Simulation summary

DFT (PBE) predicts that a (11-20) slab of TaWN2 in P-6m2, hexagonal (5.8 Å thin film) has a work function Φ of 4.48 eV.
DFT-LDA gives AlInO3 in C2/m, monoclinic (remark: doubtful: it includes the strain energy of another functional's geometry) a ΔEf of -2.59 eV atom⁻¹.
HSE06 hybrid DFT predicts that a two-dimensional crystal of BiSbSeTe2 in R3m, rhombohedral (1-layer) (remark: doubtful) has a valence band maximum below the vacuum level of 5.47 eV.
DFT (PBE) predicts that a (110) slab of Li2AgAl in F-43m, cubic (6.6 Å thin film) (remark: doubtful: it includes the strain energy of another functional's geometry) has a γ_surf of 0.88 J/m^2.
DFT (PBE) predicts that a neutral Cu vacancy in ZrCuSiAs in P4/nmm, tetragonal (32 atoms/cell) has a density of states within about 0.4 eV of the Fermi energy of 0.190 states/eV per atom.
r2SCAN meta-GGA predicts that a (10-10) slab of NaBaP in P-62m, hexagonal (6.8 Å thin film) has a valence band maximum below the vacuum level of 2.58 eV.
DFT (PBE) predicts that Cs2H2SeSO8 in Pc has a me* of 0.91 m_e.
PW91 gives Zn2ZrTiO6 in C2/m, monoclinic a ΔEf of -2.52 eV atom⁻¹.